Simulation summary

- hexagonal GaN (layered, basal planes fixed flat) with site occupancies of 8.33% Mg (cation) and 8.33% O (anion), stress-free, one quasi-random Ga44Mg4N44O4 cell: HSE06 on r²SCAN+rVV10 geometries (remark: not checked against measurements) E_VBM − E_VBM(wurtzite), aligned at the anions 0.49 eV, conduction band edge position relative to the wurtzite conduction band edge, aligned at the anions 0.06 eV
- zinc blende AlN with La on 8.33% of the cation sites, stress-free, one quasi-random Al44La4N48 cell: HSE06 on r²SCAN+rVV10 geometries (remark: not checked against measurements) E_VBM − E_VBM(wurtzite), aligned at the anions -0.44 eV, conduction band edge position relative to the wurtzite conduction band edge, aligned at the anions -0.11 eV
- magnesium and zirconium co-doped zinc blende GaN, 12.5 at.% Mg and 12.5 at.% Zr on the cation sublattice, stress-free, one quasi-random Ga36Mg6Zr6N48 cell: HSE06 on r²SCAN+rVV10 geometries (remark: not checked against measurements) E_VBM − E_VBM(wurtzite), aligned at the anions -0.21 eV, conduction band edge position relative to the wurtzite conduction band edge, aligned at the anions -0.11 eV
- layered hexagonal phase of AlN containing magnesium at 4.17% and hafnium at 4.17% of the cation sites, constrained to stay flat, stress-free, one quasi-random Al44Mg2Hf2N48 cell: HSE06 on r²SCAN+rVV10 geometries (remark: not checked against measurements) E_VBM − E_VBM(wurtzite), aligned at the anions 1.05 eV, conduction band edge position relative to the wurtzite conduction band edge, aligned at the anions 0.19 eV
- Sr/Sn co-doped rocksalt AlN with 4.17% Sr and 4.17% Sn on the cation sites, stress-free, one quasi-random Al44Sr2Sn2N48 cell: HSE06 on r²SCAN+rVV10 geometries (remark: not checked against measurements) E_VBM − E_VBM(wurtzite), aligned at the anions 0.35 eV, conduction band edge position relative to the wurtzite conduction band edge, aligned at the anions 0.67 eV
- layered hexagonal phase of GaN containing calcium at 16.7% and hafnium at 16.7% of the cation sites, constrained to stay flat, stress-free, one quasi-random Ga32Ca8Hf8N48 cell: HSE06 on r²SCAN+rVV10 geometries (remark: not checked against measurements) E_VBM − E_VBM(wurtzite), aligned at the anions 0.19 eV, conduction band edge position relative to the wurtzite conduction band edge, aligned at the anions 0.06 eV
- sphalerite-structure GaN:Sc (50 at.% of cations), stress-free, one quasi-random Ga24Sc24N48 cell: HSE06 on r²SCAN+rVV10 geometries (remark: not checked against measurements) E_VBM − E_VBM(wurtzite), aligned at the anions 0.08 eV, conduction band edge position relative to the wurtzite conduction band edge, aligned at the anions 0.52 eV
- zinc-blende-structured Al0.83Sc0.17N with 2.08 compensating cation vacancies per 100 cation sites and 2.08 compensating N vacancies per 100 N sites, stress-free, one quasi-random Al39Sc8N47 cell: HSE06 on r²SCAN+rVV10 geometries (remark: not checked against measurements) E_VBM − E_VBM(wurtzite), aligned at the anions 0.12 eV, conduction band edge position relative to the wurtzite conduction band edge, aligned at the anions -0.43 eV
- zinc blende Al0.75Sc0.25N with P on 8.33% of the anion sites, stress-free, one quasi-random Al36Sc12P4N44 cell: HSE06 on r²SCAN+rVV10 geometries (remark: not checked against measurements) E_VBM − E_VBM(wurtzite), aligned at the anions 0.05 eV, conduction band edge position relative to the wurtzite conduction band edge, aligned at the anions -0.09 eV
- rock salt Ga0.75Sc0.25N with Y on 16.7% of the cation sites, stress-free, one quasi-random Ga28Sc12Y8N48 cell: HSE06 on r²SCAN+rVV10 geometries (remark: not checked against measurements) E_VBM − E_VBM(wurtzite), aligned at the anions 0.59 eV, conduction band edge position relative to the wurtzite conduction band edge, aligned at the anions -0.14 eV
- Ca/Zr co-doped rocksalt GaN with 25% Ca and 25% Zr on the cation sites, stress-free, one quasi-random Ga24Ca12Zr12N48 cell: HSE06 on r²SCAN+rVV10 geometries (remark: not checked against measurements) E_VBM − E_VBM(wurtzite), aligned at the anions -0.23 eV, conduction band edge position relative to the wurtzite conduction band edge, aligned at the anions -0.07 eV
- layered hexagonal Al0.75Sc0.25N (held flat) where O fills 12.5% of the anion sites and compensating vacancies fill 4.17% of the cation sites, stress-free, one quasi-random Al34Sc12N42O6 cell: HSE06 on r²SCAN+rVV10 geometries (remark: not checked against measurements) E_VBM − E_VBM(wurtzite), aligned at the anions 0.44 eV, conduction band edge position relative to the wurtzite conduction band edge, aligned at the anions -0.29 eV
- rock salt-type Al0.75Sc0.25N:Ga (16.7% of cations), stress-free, one quasi-random Al28Sc12Ga8N48 cell: HSE06 on r²SCAN+rVV10 geometries (remark: not checked against measurements) E_VBM − E_VBM(wurtzite), aligned at the anions 0.92 eV, conduction band edge position relative to the wurtzite conduction band edge, aligned at the anions -0.70 eV
- layered hexagonal (held flat) AlN with Zn on 16.7% of the cation sites and Si on 16.7% of the cation sites, stress-free, one quasi-random Al32Zn8Si8N48 cell: HSE06 on r²SCAN+rVV10 geometries (remark: not checked against measurements) E_VBM − E_VBM(wurtzite), aligned at the anions 0.67 eV, conduction band edge position relative to the wurtzite conduction band edge, aligned at the anions 0.22 eV
- rock salt-type GaN:In (8.33% of cations), stress-free, one quasi-random Ga44In4N48 cell: HSE06 on r²SCAN+rVV10 geometries (remark: not checked against measurements) E_VBM − E_VBM(wurtzite), aligned at the anions 0.08 eV, conduction band edge position relative to the wurtzite conduction band edge, aligned at the anions -0.98 eV
- layered hexagonal phase of Al0.67Sc0.33N containing calcium at 2.08% and hafnium at 2.08% of the cation sites, constrained to stay flat, stress-free, one quasi-random Al30Sc16HfCaN48 cell: HSE06 on r²SCAN+rVV10 geometries (remark: not checked against measurements) E_VBM − E_VBM(wurtzite), aligned at the anions 1.23 eV, conduction band edge position relative to the wurtzite conduction band edge, aligned at the anions -0.67 eV
- zinc blende GaN with Gd on 4.17% of the cation sites, stress-free, one quasi-random Ga46Gd2N48 cell: HSE06 on r²SCAN+rVV10 geometries (remark: not checked against measurements; 4f levels left out) E_VBM − E_VBM(wurtzite), aligned at the anions 0.00 eV, conduction band edge position relative to the wurtzite conduction band edge, aligned at the anions -0.17 eV
- rock salt-type GaN:Er (16.7% of cations), stress-free, one quasi-random Ga40Er8N48 cell: HSE06 on r²SCAN+rVV10 geometries (remark: not checked against measurements; 4f levels left out) E_VBM − E_VBM(wurtzite), aligned at the anions 0.56 eV, conduction band edge position relative to the wurtzite conduction band edge, aligned at the anions -0.05 eV
- zinc blende AlN with Zn on 4.17% of the cation sites and Zr on 4.17% of the cation sites, stress-free, one quasi-random Al44Zn2Zr2N48 cell: HSE06 on r²SCAN+rVV10 geometries (remark: not checked against measurements) E_VBM − E_VBM(wurtzite), aligned at the anions 0.63 eV, conduction band edge position relative to the wurtzite conduction band edge, aligned at the anions -1.03 eV
- sphalerite-structure AlN:Sc (8.33 at.% of cations), stress-free, one quasi-random Al44Sc4N48 cell: HSE06 on r²SCAN+rVV10 geometries (remark: not checked against measurements) E_VBM − E_VBM(wurtzite), aligned at the anions -0.24 eV, conduction band edge position relative to the wurtzite conduction band edge, aligned at the anions -1.23 eV
- layered hexagonal AlN doped with 8.33 cat% B, held flat, stress-free, one quasi-random Al44B4N48 cell: HSE06 on r²SCAN+rVV10 geometries (remark: not checked against measurements) E_VBM − E_VBM(wurtzite), aligned at the anions 1.30 eV, conduction band edge position relative to the wurtzite conduction band edge, aligned at the anions 0.01 eV
- rock salt-type Ga0.75Sc0.25N:Al (33.3% of cations), stress-free, one quasi-random Ga20Al16Sc12N48 cell: HSE06 on r²SCAN+rVV10 geometries (remark: not checked against measurements) E_VBM − E_VBM(wurtzite), aligned at the anions 0.73 eV, conduction band edge position relative to the wurtzite conduction band edge, aligned at the anions -0.24 eV
- layered hexagonal Al0.75Sc0.25N doped with 12.5 cat% Gd, held flat, stress-free, one quasi-random Al30Sc12Gd6N48 cell: HSE06 on r²SCAN+rVV10 geometries (remark: not checked against measurements; 4f levels left out) E_VBM − E_VBM(wurtzite), aligned at the anions 1.10 eV, conduction band edge position relative to the wurtzite conduction band edge, aligned at the anions -0.61 eV
- zinc blende Al0.75Sc0.25N with Be on 12.5% of the cation sites and compensating vacancies on 4.17% of the N sites, stress-free, one quasi-random Al30Sc12Be6N46 cell: HSE06 on r²SCAN+rVV10 geometries (remark: not checked against measurements) E_VBM − E_VBM(wurtzite), aligned at the anions -0.12 eV, conduction band edge position relative to the wurtzite conduction band edge, aligned at the anions -0.56 eV